Calculated properties

Compound & Symmetry & Method & Result \\
\hline
BaCu2 & P6/mmm & r2SCAN meta-GGA & unscreened plasma energy of the conduction electrons 4.12 eV; lowest of the three principal unscreened plasma energies 3.56 eV; position of the lowest plasmon resonance 6.60 eV; plasmonic quality factor −ε$_{1}$/ε$_{2}$ at 633 nm 0.35; solar absorptance α$_{s}$ (opaque) 45 %; T$_{vis}$ of a 10 nm film 36 % \\
Mo2Te3Se & P3m1 & r2SCAN+rVV10 & calculated hydrostatic deformation potential of the lowest direct gap (dE/d ln V) -1.35 eV; hydrostatic bulk modulus 35.2 GPa \\
CaLaPdAu & Amm2 & r2SCAN meta-GGA & per-atom electron population of the occupied Au(5d) states 9.7; E$_{F}$-referenced center of mass of the occupied Au 5d partial DOS -5.02 eV \\
PtAg2 & P-3m1 & r2SCAN meta-GGA & silver electric field gradient (V$_{zz}$) -3.41 ×10²¹ V/m²; (V$_{xx}$ − V$_{yy}$)/V$_{zz}$ at the Ag site 0.00 \\
LaAu2Sn & P63/mmc & r2SCAN meta-GGA & DOS(E$_{F}$) (with SOC) 0.53 per eV per atom \\
LiInZrBr$_{6}$ & P-31c & r2SCAN+rVV10 & per-atom electron population of the occupied In(5s) states 1.9; VBM-referenced center of mass of the occupied In 5s partial DOS -2.52 eV; per-atom electron population of the occupied In(5p) states 0.8; per-atom electron population of the occupied Zr(4d) states 2.5; per-atom electron population of the occupied Br(4p) states 5.4; VBM-referenced center of mass of the occupied Br 4p partial DOS -2.89 eV \\
PaSc$_{3}$Ru$_{3}$ & R3m & r2SCAN meta-GGA & CIE L* 78; CIELAB a* -1; CIE b* 1; CIELAB chroma 1 \\
RbPuO(AsO4) & C2/c & r2SCAN meta-GGA & m*$_{h}$,∥c 2.1 m_e \\